With HSE06+MBD-FI (on r2SCAN+D4's structures), we obtain for zirconium tritelluride [P21/m] (scheme: MBD-FI, parts: layers) a HSE06+MBD-FI exfoliation energy of 22.7 meV/Å².

Calculations on HfGe2F8 [C2/m] (scheme: MBD-FI, parts: layers) with HSE06+MBD-FI (on r2SCAN+rVV10's structures) yield a HSE06+MBD-FI exfoliation energy of 10.3 meV/Å².

With HSE06+MBD-FI (on r2SCAN+rVV10's structures), we obtain for vanadium diselenide [P63/mmc] (scheme: MBD-FI, parts: layers) a HSE06+MBD-FI exfoliation energy of 19.52 meV/Å².

Calculations on MnCrTeO6 [P21212] (scheme: MBD-FI, parts: layers) with HSE06+MBD-FI (on r2SCAN+U+rVV10's structures) yield a HSE06+MBD-FI exfoliation energy of 21.4 meV/Å².

Calculations on Pb3(BO3)2 [C2/m] (scheme: MBD-FI, parts: layers) with HSE06+MBD-FI yield a HSE06+MBD-FI exfoliation energy of 17.9 meV/Å².

Calculations on MnSnI4 [C2/m] (scheme: MBD-FI, parts: layers) with HSE06+MBD-FI (on r2SCAN+rVV10's structures, with its gain from restacking) yield a HSE06+MBD-FI exfoliation energy of 9.5 meV/Å².

Calculations on VS3 [P21/m] (scheme: MBD-FI, parts: layers) with HSE06+MBD-FI (on r2SCAN+rVV10's structures) yield a HSE06+MBD-FI exfoliation energy of 17.86 meV/Å².

Calculations on brucite magnesium hydroxide (scheme: MBD-FI, parts: layers) with HSE06+MBD-FI (on r2SCAN+rVV10's structures) yield a HSE06+MBD-FI exfoliation energy of 32.9 meV/Å².